Q: What does B2GP-PLYP-D3(BJ)//ωB97X-D3(BJ) give for the gas-phase dissociative ionization e⁻ + Zr(OMe)4(NH3) → Zr(OMe)4 + NH3⁺ + 2 e⁻ (remark: not checked against measurements)?
A: The thermochemical threshold energy at 0 K is 10.59 eV.

Task: estimate the r2SCAN result for an O atom (bonded to 1 In, 1 Ga and 1 Zn at 1.81 to 2.05 Å) in amorphous In-Ga-Zn-O (In:Ga:Zn = 3:1:1) (sample 2, generated by quenching, no defect introduced) (remark: such values missed their lab check; a learned potential made the glass).
Answer: quadrupole coupling C_Q of ¹⁷O 4.04 MHz and field-gradient asymmetry η 0.57

Task: estimate the ωB97M-V//ωB97X-D3(BJ) result for the gas-phase dissociative electron attachment e⁻ + NMe3 → CH2NMe2 + H⁻ (parent molecule: trimethylamine) (remark: not checked against measurements).
Answer: thermochemical threshold energy at 0 K 3.10 eV

Q: What does DD-PBE0 give for V_O in a-In-Ga-Zn-O (In:Ga:Zn = 1:3:2) (sample #8, 168 atoms) (remark: a learned potential made the glass; not checked against measurements)?
A: The long-range migration barrier from the deepest site (charge +2) is 1.67 eV.

Task: estimate the rev-vdW-DF2//r2SCAN+rVV10 result for the reaction Mo(MeCp)(CO)2(NO) → O* + C8H7MoNO2* (Mo(MeCp)(CO)2(NO) = dicarbonyl(methylcyclopentadienyl)(nitrosyl)molybdenum) at a full inhibitor layer of butanethiol (bound by BuSH → C4H9S* + ½ H2; 5.6 per nm²) on bare TiN(100) (1.78 nm² cell) (remark: not checked against measurements; a structure isn't fully relaxed; the inhibitors move aside, over an unknown barrier; the reference layer relaxed to a lower form; the top may be a constrained point on the way into the layer).
Answer: transition-state energy (relative to the separated reactants) 5.90 eV and shift of the transition-state energy by the inhibitor (inhibited less uninhibited surface, each at its best site) 7.66 eV

Task: estimate the r2SCAN result for a Ga atom (bonded to 4 O; 3.77 Å from the defect) at an O vacancy (charge +2; the missing O was bonded to 1 In and 3 Zn; nearest metals Zn at 2.0 Å, Zn at 2.0 Å, Zn at 2.3 Å, In at 2.4 Å and In at 3.3 Å) in amorphous In-Ga-Zn-O (In:Ga:Zn = 1:1:2) (remark: not checked against measurements; a learned potential made the glass; includes a lasting rearrangement of the glass; without the cell's charged background, about 0.2 eV higher per unit of positive charge; with the core hole its sign may differ).
Answer: initial-state Ga 1s binding-energy shift (relative to its element's mean in the defect-free film) 0.04 eV and initial-state Ga 1s binding-energy shift (relative to the same atom without the defect) 0.05 eV

Q: What does DD-PBE0 on HSE06 geometries give for the point defect C_O in rock-salt MgO (charge +2, spin 1, about C2v symmetry, nucleus: Mg with 5 O at 1.90 to 2.16 Å and 1 C at 2.10 Å, 2.1 Å from the atom with the most spin, mean of 2 alike) (remark: this charge is never the stable one; the isotropic part lacks core polarization)?
A: The isotropic ²⁵Mg hyperfine coupling a is 1.07 MHz and the axial ²⁵Mg hyperfine coupling b (A∥ = a + 2b) is -0.82 MHz.

Q: What does r2SCAN ΔSCF give for an O atom (neighbours Ga at 2.03 Å (which has 5 O), Zn at 2.06 Å (4 O), In at 2.09 Å (5 O), In at 2.32 Å (6 O); 2.78 Å from the defect) at an O vacancy holding one H (charge +1; as H on metal; the missing O was bonded to 1 In, 1 Ga and 2 Zn; nearest metals Ga at 1.9 Å, In at 2.3 Å, Zn at 2.6 Å, Zn at 3.1 Å and In at 3.6 Å) in amorphous form of InGaZnO4 (remark: not checked against measurements; a learned potential made the glass; includes a lasting rearrangement of the glass; without the cell's charged background, about 0.2 eV higher per unit of positive charge)?
A: The core-level O 1s binding-energy shift (relative to its element's mean in the defect-free film) is 0.07 eV.

Task: estimate the scalar-relativistic MP2 result for an isolated pair of neutral As and Te atoms (lowest electronic state found, classical scattering by the repulsive part of the potential, by centre-of-mass energy) (remark: not checked against measurements).
Answer: momentum-transfer cross section (at 100 eV) 4.87 Å² and momentum-transfer cross section (at 300 eV) 3.07 Å²

Q: What does HSE06 on r2SCAN geometries give for an O atom (bonded to 1 In and 2 Ga; 3.32 Å from the defect) at interstitial H (charge +1; as a hydroxyl; nearest metals In at 2.4 Å, In at 2.6 Å, Ga at 2.7 Å, In at 3.1 Å and In at 3.3 Å) in amorphous In-Ga-Zn-O (In:Ga:Zn = 2:2:1) (remark: such values missed their lab check; a learned potential made the glass; includes a lasting rearrangement of the glass)?
A: The quadrupole coupling C_Q of ¹⁷O is 4.16 MHz.

Q: What does transition-state theory on rev-vdW-DF2//r2SCAN+rVV10 give for the reaction O-[C3H9Si]* + MoO2Cl2 → O-MoOCl2(O[C3H9Si])* at a full inhibitor layer of (dimethylamino)trimethylsilane (bound by SiMe3(NMe2) + H* → SiC3H9* + C2H7N; 2.8 per nm²) on amorphous SiO2 with 4.1 OH/nm² (A = 1.45 nm², P = 10 Pa) (remark: not checked against measurements; an unconfirmed saddle; one patch of a glass that a learned potential made; the product can fall back, so it assumes a further step that takes 1 s; the slab has a lower form; with estimated vibrations)?
A: The log10 of the net rate per site in s⁻¹, ignoring competing reactions (250 °C) is -13.1, the log10 of the net rate per site in s⁻¹, ignoring competing reactions (400 °C) is -13.2 and the log10 of the net rate per site in s⁻¹, ignoring competing reactions (550 °C) is -13.3.

Q: What does DLPNO-CCSD(T)/CBS//B3LYP-D4 plus ωB97M-V/SMD solvation with no outer waters and a literature proton hydration energy give for the acid dissociation [MoO2F(OH)(H2O)2] ⇌ [MoO3F(H2O)]⁻ + H2O + H⁺ in aqueous solution (remark: the same calculation in ωB97M-V/SMD missed its lab check; the method's mean absolute error on like measurements is 4.4 log units)?
A: The pKa at 25 °C is 2.3.